First-principles data

Bi3RuNb12O36 (P1) | DFT-HSE06 | calculated band gap 2.69 eV